Calculated properties

Crystal, Case, Method, Normal translational energy of MoF at t = 10.66 fs [eV], Normal translational energy of MoF at t = 24.28 fs [eV], Normal translational energy of MoF at t = 40.89 fs [eV], Normal translational energy of MoF at t = 59.12 fs [eV], Normal translational energy of MoF at t = 78.47 fs [eV], Normal translational energy of MoF at t = 94.81 fs [eV]
single-layer MoS2 in which S has been replaced by F at a density of 2.9 per square nanometre, "recoil ejection of MoF from the surface, single trajectory, E_recoil = 14.24 eV, MoF with its bridging ligands kicked collectively along the outward normal, 5 Mo–S + 1 F–Mo bonds to the surface, Mo depth 1.53 Å below the top atom, cell area 1.40 nm², 0 K", r2SCAN molecular dynamics, 11.35, 6.49, 5.04, 4.77, 4.34, 3.79